CdHg5Te6 in P3m1, No. 156, v_Hg (q = 0) (site 4 of 5), pure-element reservoirs, 36-atom supercell / OFR2 (remark: doubtful: it includes the strain energy of another functional's geometry) / defect formation energy: 1.7 eV
Mg3YPd4 in P4/mmm, No. 123, v_Y (q = 0), pure-element reservoirs, 32-atom supercell / HSE06 (remark: doubtful: it includes the strain energy of another functional's geometry) / defect formation energy: 2.9 eV
K2Li3I5 in C2/m, No. 12, v_Li (q = 0) (6-fold site), pure-element reservoirs, 30-atom supercell / SOGGA (remark: doubtful: it includes the strain energy of another functional's geometry) / defect formation energy: 3.4 eV
NbRu2Cu in P4/mmm, neutral Cu-on-Nb antisite, 32-atom cell, from the pure elements / r²SCAN / defect formation energy: 2.4 eV